Calculations on trigonal FePd2Co3Ni3 [No. 157] with DFT-LDA (remark: doubtful: it includes the strain energy of another functional's geometry) yield a mixing enthalpy with respect to P3m1 FeCoNi and P3m1 PdCoNi of -16.50 meV atom⁻¹.